DFT results

Q: What does SevenNet-l3i5 (machine-learned potential) give for a Ga_Au center in A15 Nb₃Au (substituted fraction x = 1/8)?
A: The substitution energy is -0.61 eV.